Computed values

1. electron-impact ion-pair formation from gas-phase MnO(OH)₂ yielding MnO(OH)⁺ and OH⁻: PBE0-D3(BJ)//ωB97X-D3(BJ) (remark: not checked against measurements) minimum energy thermochemically required for the reaction at 0 K 10.96 eV
2. the gas-phase dissociative ionization e⁻ + La(NH2)3 → La(NH2)2 + NH2⁺ + 2 e⁻: CCSD(T)//ωB97X-D3(BJ) (remark: not checked against measurements) minimum energy thermochemically required for the reaction at 0 K 15.12 eV
3. the gas-phase dissociative electron attachment e⁻ + SbOF2 → SbOF⁻ + F: CCSD(T)//ωB97X-D3(BJ) (remark: not checked against measurements) minimum energy thermochemically required for the reaction at 0 K 1.33 eV
4. dissociative electron ionisation of an isolated MoO molecule (products: Mo, O⁺, 2 e⁻): B2GP-PLYP-D3(BJ)//ωB97X-D3(BJ) (remark: not checked against measurements) minimum energy thermochemically required for the reaction at 0 K 19.10 eV
5. the gas-phase dissociative electron attachment e⁻ + GeCl2(OH) → GeCl(OH)⁻ + Cl: r2SCAN-D4//ωB97X-D3(BJ) (remark: not checked against measurements) minimum energy thermochemically required for the reaction at 0 K 1.17 eV
6. gas-phase dissociative electron attachment e⁻ + GaMe3(NH3) → GaMe2(NH3) + CH3⁻: r2SCAN-D4//ωB97X-D3(BJ) (remark: not checked against measurements) minimum energy thermochemically required for the reaction at 0 K 3.20 eV
7. the gas-phase ion-pair formation e⁻ + TeMe(SiH3) → Te(SiH3)⁻ + CH3⁺ + e⁻: CCSD(T)//ωB97X-D3(BJ) (remark: not checked against measurements) minimum energy thermochemically required for the reaction at 0 K 9.60 eV
8. gas-phase dissociative ionization e⁻ + Co(NH2)(chd) → Co(chd)⁺ + NH2 + 2 e⁻, chd: 1,3-cyclohexadiene: PBE0-D3(BJ)//ωB97X-D3(BJ) (remark: not checked against measurements; a ground state's spin is unsure) minimum energy thermochemically required for the reaction at 0 K 9.23 eV
9. gas-phase negative ion formation via e⁻ + HONO → NO₂⁻ + H, parent molecule: nitrous acid: B2GP-PLYP-D3(BJ)//ωB97X-D3(BJ) (remark: not checked against measurements) minimum energy thermochemically required for the reaction at 0 K 0.95 eV
10. the gas-phase dissociative electron attachment e⁻ + WO → W⁻ + O: B2GP-PLYP-D3(BJ)//ωB97X-D3(BJ) (remark: not checked against measurements; includes a large, rough spin-orbit shift; a ground state's spin is unsure) minimum energy thermochemically required for the reaction at 0 K 6.62 eV
11. the gas-phase dissociative electron attachment e⁻ + NbOBr → NbO⁻ + Br: B2GP-PLYP-D3(BJ)//ωB97X-D3(BJ) (remark: not checked against measurements; spin-contaminated) minimum energy thermochemically required for the reaction at 0 K 2.90 eV
12. dissociative ionization of gas-phase MgCl(SH) by electron impact to give Mg(SH)⁺ + Cl + 2e⁻: r2SCAN-D4//ωB97X-D3(BJ) (remark: not checked against measurements) minimum energy thermochemically required for the reaction at 0 K 12.08 eV
13. dissociative ionization of gas-phase SbFCl by electron impact to give SbCl⁺ + F + 2e⁻: PBE0-D3(BJ)//ωB97X-D3(BJ) (remark: not checked against measurements) minimum energy thermochemically required for the reaction at 0 K 12.67 eV
14. gas-phase ion-pair dissociation e⁻ + LaCl₃(C₂H₄) → LaCl₂(C₂H₄)⁺ + Cl⁻ + e⁻: PBE0-D3(BJ)//ωB97X-D3(BJ) (remark: not checked against measurements) minimum energy thermochemically required for the reaction at 0 K 7.32 eV
15. gas-phase dissociative ionization e⁻ + AlMe3(AsH3) → AlMe3⁺ + AsH3 + 2 e⁻: ωB97M-V//ωB97X-D3(BJ) (remark: not checked against measurements) minimum energy thermochemically required for the reaction at 0 K 9.19 eV
16. gas-phase dissociative ionization e⁻ + SiH3(NHtBu) → SiH3 + NHtBu⁺ (rearranged) + 2 e⁻: ωB97M-V//ωB97X-D3(BJ) (remark: not checked against measurements) minimum energy thermochemically required for the reaction at 0 K 9.06 eV